Calculated properties

rev-vdW-DF2 gives Zr on Mo's site beside a vacancy of S in free-standing monolayer 2H-MoS2 (remark: such values missed their lab check) a (-/2-) charge transition level above the VBM of 1.61 eV, a (-/2-) charge transition level below the CBM of 0.11 eV and a vacuum-aligned ε(-1/-2) of -4.55 eV.

HSE06 on r2SCAN geometries gives an In atom (bonded to 4 O and 1 H; to 5 O without the defect; 1.90 Å from the defect) at interstitial H (charge -1; as H on metal; nearest metals In at 1.8 Å, In at 1.9 Å, Ga at 3.1 Å, Ga at 3.2 Å and Zn at 3.4 Å) in amorphous InGaZnO4 (remark: such values missed their lab check, which had only other elements; a learned potential made the glass; usually not the lowest form at this charge; includes a lasting rearrangement of the glass) a C_Q(¹¹⁵In) of 217 MHz.

a collision-limit estimate on PBE0-D3(BJ) predicts that the gas-phase reaction Pb(NMe2)4 → Pb(NMe2)3 + NMe2 (remark: not checked against measurements) has a log10 of an upper bound on the high-pressure rate constant in s⁻¹ at 200 °C of 12.9.

r2SCAN predicts that GaN (wurtzite), Lu content 33.3% of cation sites (no applied stress, one SQS realization with cell contents Ga32Lu16N48, uniformly poled (one domain)) (remark: the same calculation in r2SCAN+rVV10 missed its lab check) has a d33 of 13.0 pm/V, a d31 of -5.3 pm/V, a d15 of -3.7 pm/V and a thin-film piezoelectric coefficient d33,f along c, substrate-clamped of 7.39 pm/V.

RPBE//rev-vdW-DF2 gives the elementary step CH3C(C)CHC(CH2)CH2* + * → CH3C(C)CC(CH2)CH2* + H* on Ru(10-15) an Ea from the adsorbed reactant of 0.85 eV.

LAK + Boltzmann transport predicts that Ta adatom on fcc Rh(100), one per surface cell (116 Å² surface supercell) (remark: the same calculation in r2SCAN missed its lab check) has a diffuse scattering fraction 1 - p (0 for specular scattering) of 0.570, a Δρ·d per surface, thick-film limit of 3.76 μΩ cm nm, a diffuse electron scattering cross section per defect of 15.1 Å² and a defect-induced increase in the resistivity-thickness product, scaled to a defect density of 1 nm⁻² of 0.99 μΩ cm nm.

optB88-vdW//r2SCAN+rVV10 predicts that the reaction [C2H5O]* + Mo(CO)6 → [C2H5O]Mo(CO)5* + CO at a full inhibitor layer of ethanol (bound by EtOH + OH* → C2H5O* + H2O; 5.4 per nm²), less one molecule per cell, on a-Al2O3 with an OH site density of 7.2 sites/nm² (A = 1.11 nm² per cell) (remark: not checked against measurements; one patch of a glass that a learned potential made; the slab has a lower form) has a transition-state energy referenced to the reactants at infinite separation of 0.83 eV, an activation energy Ea referenced to the adsorbed state of 1.78 eV, an E(adsorbed products) − E(separated reactants) of 0.30 eV and an overall energy change of reaction from isolated reactants to isolated products of 0.31 eV.

HSE06 on r2SCAN geometries gives an O atom (neighbours In at 2.13 Å (which has 5 O), In at 2.22 Å (5 O), In at 2.29 Å (5 O), In at 2.32 Å (5 O); 2.49 Å from the defect) at an O vacancy (charge +1; the missing O was bonded to 2 In and 1 Ga; nearest metals In at 1.9 Å, In at 2.0 Å, Ga at 2.8 Å, In at 3.2 Å and In at 4.0 Å) in amorphous In-Ga-Zn-O (In:Ga:Zn = 4:1:1) (remark: a learned potential made the glass; it may ionize in a larger cell; this form is never the stable one in HSE06) a l = 0 component of the spin population in the atom's PAW augmentation sphere of 0.008 electrons and a p component of the local spin magnetization in the PAW sphere of 0.033 electrons.

HSE06 on r2SCAN+rVV10 geometries gives a 4-layer stack of InSe in AbbA BccB CaaC AbbA stacking (sites lettered from the bottom, anions in capitals, in an applied vertical field D/ε0, positive upward, atoms held fixed, steps are vacuum above minus below, without the applied field's own drop) (remark: not checked against measurements) a potential step at an applied field of 0 V/nm of 2.0 mV and a potential step at an applied field of 2 V/nm of 5729.7 mV.

ωB97M-V//r2SCAN+rVV10 predicts that the reaction Si-H* + Zr(NMe2)4 → Si-Zr(NMe2)3* + HNMe2 (ligand exchange on a hydrogen-ended surface) on hydrogen-terminated (100) surface of Si0.5Ge0.5 (2×1 reconstruction, one H per dimer atom) (A = 1.22 nm² per surface cell) (remark: not checked against measurements; a lower path may exist; one random arrangement of the alloy) has an Ea (relative to the adsorbed state) of 0.76 eV, an apparent barrier referenced to separated reactants of -0.06 eV, a barrier for the back reaction of the adsorbed products of 0.62 eV and a max(Ej − Ei) over all states i and later states j of the reaction path, including the desorbed state of 0.76 eV.

scalar-relativistic ωB97M-V gives an isolated pair of neutral Cr and Zn atoms (lowest electronic state found, relative to the separate atoms) (remark: not checked against measurements) a potential energy of interaction with the atoms 0.25 Å apart of 7777.9 eV, a potential energy of interaction with the atoms 0.3 Å apart of 5032.2 eV, a potential energy of interaction with the atoms 0.35 Å apart of 3441.2 eV, a potential energy of interaction with the atoms 0.4 Å apart of 2443.1 eV, a potential energy of interaction with the atoms 0.45 Å apart of 1689.4 eV and a potential energy of interaction with the atoms 0.5 Å apart of 1186.6 eV.

ωB97X-D3(BJ) predicts that gaseous PbH2 (name: lead dihydride) has a central atom–ligand distance d(Pb–H) of 1.830 angstrom and a θ(H–Pb–H) of 91 °.

PBE0-D3(BJ)//ωB97X-D3(BJ) gives gaseous MoCpMe(CO) (name: carbonyl(cyclopentadienyl)(methyl)molybdenum) (remark: a ground state's spin is unsure) an Eel(S = 0) − Eel(S = 1) of 0.16 eV and an electronic energy difference E(quintet) − E(triplet) of 0.27 eV.

RPBE gives Ti on Co's site at the basal ⟨a⟩ edge dislocation in Co (space group P63/mmc) (Burgers vector 1/3⟨11-20⟩, line along ⟨1-100⟩, glide plane (0001), one defect per 8.7 Å of line) (remark: the same calculation in r2SCAN missed its lab check in other metals) a defect–dislocation binding energy, positive for attraction of 0.36 eV.

r2SCAN+rVV10 + harmonic transition-state theory on rescaled r2SCAN geometries and vibrations gives interstitial Cl diffusion in zirconium(III) nitride (ZrN) (space group Fm-3m) (at rest Cl takes a site of N and pushes that atom out, under 1 bar of Cl2, as if the solution stayed dilute and no compound formed) (remark: not checked against measurements; the small cell strains the interstitial, raising its energy; the small cell strains the saddle, raising its energy) a log10 permeability in atoms/(m·s) at 100 °C of -98.3, a log10 permeability in atoms/(m·s) at 400 °C of -46.7 and a log10 permeability in atoms/(m·s) at 800 °C of -22.7.

rev-vdW-DF2 gives the elementary step TiCl4* + AlH2* → AlH2Cl* + TiCl3* on the Al-terminated (110) surface of γ-TiAl (remark: this method missed its lab check) an energy barrier measured from the isolated adsorbed reactants of 0.39 eV.

LDA on r2SCAN+rVV10 geometries gives a short-circuited TiN(111)/Hf0.5Zr0.5O2(001)/TiN(111) capacitor with a polar Pca2_1 film and Ti-terminated electrodes (thickness: 6 cation planes, alloy: ordered, electrodes: TiN (B1) strained to the film, model: abrupt single-domain, P reference: cubic fluorite) (remark: the same calculation in r2SCAN+rVV10 missed its lab check; the film is so thin that its interfaces distort its middle; includes any change in the interface's bonding) an electron barrier change ΔΦn upon polarization switching (away from the electrode minus toward it) of 0.29 eV.

PBE0-D3(BJ)//ωB97X-D3(BJ) gives the gas-phase electron-impact dissociative ionization WFCl3 + e⁻ → F⁺ + WCl3 + 2e⁻ (remark: not checked against measurements) a thermochemical onset at 0 K of 22.42 eV.

r2SCAN+rVV10 predicts that the band of the O-H stretch of hydrogen-bonded OH bonded to Hf and Si (one mode per cell) at the reacting site before the step O-HfCl3* + NH3 → O-HfCl2(NH2)* + HCl (earlier: HfCl4 binds at O-H and loses Cl as HCl) on low-cristobalite SiO2(101) (single-silanol coverage: 4.9 nm⁻²) (in-plane cell area of 1.6 nm²) has an average interatomic distance in the bonds that stretch of 0.978 angstrom, a bond-parallel Cartesian force constant k∥ between the two bonded atoms of 42.9 eV/Å² and a dHB(H···O) of 2.15 angstrom.

rev-vdW-DF2//r2SCAN+rVV10 predicts that the reaction Ga* + F* + HBr(g) → GaBr* + HF(g) at a top Ga atom (originally bonded to 3 F and 2 O) on fluorinated β-Ga2O3(010) with 11.6 F/nm² (surface area of 1.37 nm² per cell) (remark: not checked against measurements; the surface is metastable, as it has a lower form) has a reaction energy of the ligand uptake step of -0.59 eV.

ωB97M-V//ωB97X-D3(BJ) gives the gas-phase ion-pair formation e⁻ + Si(CH2tBu)(OMe)3 → Si(OMe)3⁻ + CH2tBu⁺ (rearranged) + e⁻ (remark: not checked against measurements) a thermochemical onset at 0 K of 8.96 eV.

HISS predicts that an H interstitial near where Al2O3 meets the (0001) face of Al0.25Ga0.75N (4.6 Å into the Al0.25Ga0.75N from interface 1, the Ga face, (0001), of Al0.25Ga0.75N against Al2O3, bonded to 1 N at charge +1, bonded to 1 Al + 2 Ga at charge -1) (remark: one site in one model; a metastable level in HSE06; the H stays a proton, with its electrons on the stack's own atoms; the same calculation in HSE06 missed its lab check) has a trap energy ET − EV for the +1/0 transition, with respect to the Al0.25Ga0.75N valence band of 4.32 eV.

r2SCAN ΔSCF on HSE06 geometries predicts that a Hf atom (bonded to 7 O at 2.04 to 2.23 Å; 6.2 Å from the defect's centre; 4.0 Å into the orthorhombic Hf0.5Zr0.5O2 from the interface) at interstitial H (charge +1; 2.2 Å into the orthorhombic Hf0.5Zr0.5O2 from the interface) in a stack of orthorhombic Hf0.5Zr0.5O2(100)/amorphous SiO2 stack (remark: atoms' shifts narrowly missed their lab check; one small model of the interface; the alloy is an ordered stand-in; the frozen core made Hf's shifts 21% too large in test molecules) has a core-level Hf 4f binding-energy shift (relative to the mean line inside the orthorhombic Hf0.5Zr0.5O2 without the defect) of 0.04 eV.

rev-vdW-DF2 gives Ge2H6 adsorbed on the clean Cu(111) surface (coverage 1.14 per nm², reacted: split into Ge2H5 (on Cu) and H (on Cu), 1 Ge-H bond opened) (remark: the same calculation in r2SCAN+rVV10 missed its lab check; other products may be lower) a reactive adsorption energy relative to the gas-phase molecule (negative = exothermic) of -1.13 eV.